Task: estimate the DFT-PBEsol result for Ga at the Pt position (Ga(Pt)) in L12-ordered CoPt3 (1/24 substitution).
Answer: substitutional energy -1.07 eV

Q: What does DFT-HSE06 give for a (010) slab of monoclinic PdAg4Sn (C2/m) (4.3 Å thick layer)?
A: The calculated electronic band gap is 0.00 eV.

Task: estimate the PBEsol+D3(BJ) result for neutral P on the Ga site (P(Ga)) (site 3 of 3) in trigonal Ga3Al5N7P (P3m1) (supercell size: 48 atoms, reference: pure elements) (remark: doubtful: it includes the strain energy of another functional's geometry).
Answer: defect formation enthalpy ΔHf 3.23 eV

Q: What does MS-B86bl give for a (110) slab of tetragonal Ta5Rh (P4/mmm) (9.2 Å thick layer)?
A: The calculated electronic band gap is 0.00 eV.